Simulation summary

r2SCAN run on Ni4CuAl5 in P4/mmm finished: cell volume per atom = 11.9 Å³ per atom